DFT results

r²SCAN+rVV10 run on α-cristobalite SiO2(101) with 4.9 single silanols per nm², reaction B-O-H* + GaMe3 → B-O-GaMe2* + CH4 (next cycle's ligand exchange; following O-H* + BCl3 → O-BCl2* + HCl and then O-BCl2* + H2O → O-BCl(OH)* + HCl and then O-BCl(OH)* + H2O → O-B(OH)2* + HCl; the grafted B is bonded to one O of the surface), 1.63 nm² cell finished: length of the new Ga-O bond in the product = 1.90 Å